| formula | symmetry | system | method | remark | formation enthalpy [eV/atom] | lab value |
|---|---|---|---|---|---|---|
| FeSn | P6/mmm | - | MS2 | doubtful: it includes the strain energy of another functional's geometry | -0.1 | - |
| HfTi5Sn4 | P4/m | - | mBEEF | - | -0.3 | - |
| ZrMn₂P₂ | I4/mmm | - | r2SCAN | - | -0.7 | - |
| Y₂MnCuSi₄ | Amm2 | - | PBEsol | - | -0.6 | - |
| Pt2Si | Fm-3m | - | r2SCAN | - | -0.8 | Pt2Si (I4/mmm): formation enthalpy = -213 kJ/mol (298 K) |
| Ta5WMn4 | P4/mmm | - | HSE06 | - | 0.3 | - |
| Co₂Zn₂CdSn | Amm2 | - | r2SCAN | - | 0.1 | - |
| Hf2Ir3Ni4 | C2/m | - | optPBE-vdW | doubtful: it includes the strain energy of another functional's geometry | -0.4 | - |
| C₁₁H₂₀N₂Se₃ | P1 | - | vdW-DF | doubtful: it includes the strain energy of another functional's geometry | -0.1 | - |
| YS2 | C2/m | - | HSE06 | - | -2.0 | - |
| ScZr4TiSi4 | P4/m | - | vdW-DF3-opt2 | - | -0.9 | - |
| Ru₂Si | Fm3̄m | - | HSE06 | doubtful: it includes the strain energy of another functional's geometry | -0.1 | - |
| Ag₂HgSnS₂Te₂ | Fmm2 | - | LDA | doubtful: it includes the strain energy of another functional's geometry | -0.1 | - |
| MgCd₂Zn₂O₅ | P1 | P1 order | HSE06 | - | -1.6 | - |
| PbCd₃S₄ | Cc | - | HSE06 | - | -0.6 | - |
| K₂SnF₆ | Fm3̄m | - | PET-MAD-S 1.6 (machine-learned potential) | - | -3.0 | - |
| Y₂Ag₂Ga₃ | C2/m | - | r2SCAN | - | -0.5 | - |
| Sc2Ta2BC2 | P1 | - | OFR2 | doubtful: it includes the strain energy of another functional's geometry | -0.6 | - |
| NbMoAlC | P3̄m1 | - | PBEsol | - | -0.4 | - |
| RbCaSbBr₆ | P3̄1c | - | AM05 | - | -1.6 | - |
| CdSnO2 | Pmn21 | - | PBEsol | - | -1.1 | - |
| Fe₃N₂ | I4/mmm | spins ferromagnetic | RPA@PBEsol | doubtful: it includes the strain energy of another functional's geometry | 0.1 | - |
| PdNi₅B₂ | Immm | - | r2SCAN | - | -0.2 | - |
| TaSn₂ | P6₄22 | - | PBEsol | - | 0.0 | - |